DFT results

1. trigonal Sc-La-Pt-Al compound ScLaPt2Al2 (P-3m1), at 8 GPa: BLYP DOS within ~0.2 eV of E_F 0.679 states/eV per atom
2. tetragonal niobium ruthenium zinc germanide (NbRu4Zn2Ge) (P4/mmm): optB88-vdW DOS within ~0.2 eV of E_F 0.809 states/eV per atom
3. Ti3Mg5 (Pmmm), on the lattice of Ti3In5: r2SCAN DOS within ~0.2 eV of E_F 0.629 states/eV per atom, spin polarization near E_F -1.66 %, largest local spin magnetic moment μ_spin 1.156 μ_B
4. tetragonal molybdenum germanide (Mo2Ge) (P4/nmm): PBEsol DOS within ~0.2 eV of E_F 0.826 states/eV per atom
5. rhombohedral lithium iridium bismuth oxide (LiIrBi2O6) (R3), -1.2% biaxial strain in the (11-20) plane: optB86b-vdW DOS within ~0.2 eV of E_F 0.462 states/eV per atom
6. Mn2CoGe (F-43m), -0.75% uniaxial strain along [001]: r2SCAN DOS within ~0.2 eV of E_F 0.451 states/eV per atom, mean Fermi velocity ⟨v_F⟩ 4.254 10⁵ m/s, spin polarization near E_F -17.53 %, largest local spin magnetic moment μ_spin 3.844 μ_B, strain energy 0.043 meV atom⁻¹, uniaxial stress (+ tensile, − compressive) -0.068 GPa
7. orthorhombic ordered Sn0.25Si0.75 (Cmcm): PBEsol DOS within ~0.2 eV of E_F 0.185 states/eV per atom
8. trigonal Cu-Au-In-Sn compound Cu3AuInSn (P3m1): r2SCAN+SOC DOS within ~0.2 eV of E_F 0.318 states/eV per atom
9. trigonal TaPt2S3Se3 (P3m1), -2.4% uniaxial strain along [1-100]: LDA DOS within ~0.2 eV of E_F 0.249 states/eV per atom
10. monoclinic ordered Si0.5Ge0.375Sn0.125 (Cm), -1% biaxial strain in the (001) plane: SCAN+rVV10 DOS within ~0.2 eV of E_F 0.022 states/eV per atom
11. hexagonal La-Ni-Ga compound La2Ni3Ga (P-6m2): HSE06 DOS within ~0.2 eV of E_F 0.569 states/eV per atom
12. orthorhombic zirconium zinc antimonide (ZrZnSb2) (Amm2), on the lattice of ZrAlSb2: MS-PBEl DOS within ~0.2 eV of E_F 0.606 states/eV per atom
13. Rh2CuV (Fm-3m): r2SCAN-L (remark: doubtful: the average over energy may be far from the value at the Fermi level itself, and can even change the other way) DOS within ~0.2 eV of E_F 0.433 states/eV per atom
14. tetragonal Pt-Ni-Pb compound PtNi2Pb (I-4m2), on the lattice of PtNi2Ga: PBEsol DOS within ~0.2 eV of E_F 0.460 states/eV per atom, mean Fermi velocity ⟨v_F⟩ 5.455 10⁵ m/s, largest local spin magnetic moment μ_spin 0.000 μ_B
15. orthorhombic Nb-Al compound NbAl (Cmmm): r2SCAN+rVV10 DOS within ~0.2 eV of E_F 0.429 states/eV per atom, mean Fermi velocity ⟨v_F⟩ 5.625 10⁵ m/s
16. cubic Pt-Rh compound Pt3Rh (Pm-3m): LDA DOS within ~0.2 eV of E_F 1.729 states/eV per atom, mean Fermi velocity ⟨v_F⟩ 3.654 10⁵ m/s
17. tetragonal Nb-Cu-Zn compound NbCu2Zn3 (P4/mmm): r2SCAN DOS within ~0.2 eV of E_F 0.357 states/eV per atom, ħω_p (directional average) 6.360 eV, intraband plasma energy for polarisation parallel to the basal plane 6.795 eV, Drude plasma energy ħω_p along the c axis 5.386 eV, direction-averaged resistivity scaling figure of merit (ρ_0λ) 9.802 10⁻¹⁶ Ω m², ρλ perpendicular to the c-axis 8.759 10⁻¹⁶ Ω m²
18. orthorhombic Y2Fe4Si3Ge (Amm2), +1.2% biaxial strain in the (001) plane: SCAN DOS within ~0.2 eV of E_F 0.737 states/eV per atom
19. orthorhombic Ag-Cu-Sn compound Ag2CuSn (Pmmm): LDA DOS within ~0.2 eV of E_F 0.296 states/eV per atom, mean Fermi velocity ⟨v_F⟩ 11.22 10⁵ m/s
20. orthorhombic La-Cu compound LaCu (Cmcm): WC DOS within ~0.2 eV of E_F 0.925 states/eV per atom, mean Fermi velocity ⟨v_F⟩ 2.845 10⁵ m/s
21. cubic magnesium scandium oxide (MgSc3O) (Pm-3m): LDA DOS within ~0.2 eV of E_F 0.599 states/eV per atom, isotropic shear modulus μ (Hill approximation) 70.15 GPa, E_Hill 170.4 GPa, c11 179.8 GPa, c12 59.10 GPa, c44 77.58 GPa
22. orthorhombic Ag-Sn compound AgSn (Pmma), on the lattice of AgAl: HSEsol+SOC DOS within ~0.2 eV of E_F 0.315 states/eV per atom, mean Fermi velocity ⟨v_F⟩ 10.41 10⁵ m/s
23. rhombohedral Sr-Pd-Cu compound Sr2PdCu (R3m), -3% biaxial strain in the (11-20) plane: AM05 DOS within ~0.2 eV of E_F 0.650 states/eV per atom, mean Fermi velocity ⟨v_F⟩ 4.612 10⁵ m/s
24. V3Cr (P4/mmm): r2SCAN DOS within ~0.2 eV of E_F 1.409 states/eV per atom, mean Fermi velocity ⟨v_F⟩ 3.723 10⁵ m/s
25. HfPtPd2 (I4/mmm): HISS DOS within ~0.2 eV of E_F 0.275 states/eV per atom, mean Fermi velocity ⟨v_F⟩ 7.053 10⁵ m/s
26. tetragonal ordered Hf0.5Ti0.5Au (P4mm), at 10 GPa: r2SCAN+SOC DOS within ~0.2 eV of E_F 0.468 states/eV per atom, mean Fermi velocity ⟨v_F⟩ 4.590 10⁵ m/s
27. orthorhombic Cu2CdVS2Se2 (Fmm2), on the lattice of Cu2CdSnS2Se2: HISS (remark: doubtful: the run may have ended in a false, metastable or unconverged electronic or spin state) DOS within ~0.2 eV of E_F 0.168 states/eV per atom, spin polarization near E_F 99.65 %, largest local spin magnetic moment μ_spin 1.827 μ_B
28. hexagonal Ca-Al-Zn compound Ca3Al4Zn2 (P-62m), on the lattice of Ca3Al4Sn2: r2SCAN+rVV10 (remark: doubtful) DOS within ~0.2 eV of E_F 0.429 states/eV per atom
29. PdCu3 (I4/mmm): BEEF-vdW DOS within ~0.2 eV of E_F 0.317 states/eV per atom, mean Fermi velocity ⟨v_F⟩ 8.203 10⁵ m/s, ħω_p (directional average) 7.192 eV, intraband plasma energy for polarisation parallel to the basal plane 6.954 eV, Drude plasma energy ħω_p along the c axis 7.646 eV, direction-averaged resistivity scaling figure of merit (ρ_0λ) 8.702 10⁻¹⁶ Ω m²
30. tetragonal MnSi2 (manganese disilicide) (I4/mcm): LDA DOS within ~0.2 eV of E_F 0.615 states/eV per atom
31. AlGeTe2 (R-3m), on the lattice of InGeTe2: WC+SOC DOS within ~0.2 eV of E_F 0.424 states/eV per atom, mean Fermi velocity ⟨v_F⟩ 7.009 10⁵ m/s
32. hexagonal Sc-Ni-Al compound ScNiAl (P6_3/mmc): LDA DOS within ~0.2 eV of E_F 0.572 states/eV per atom